First-principles data

[r2SCAN shifted to the HSE06 gap] LiSr₃Be₃(BO₃)₃F₄ in R3m, rhombohedral: onset of direct absorption at 1 per μm = 7.81 eV, calculated onset above band gap = 1.02 eV, onset of direct absorption at 10 per μm = 8.59 eV, direct absorption at 589 nm = 0.00 per μm, efficiency of an ideal solar cell 0.5 μm thick by direct absorption = 0.0 %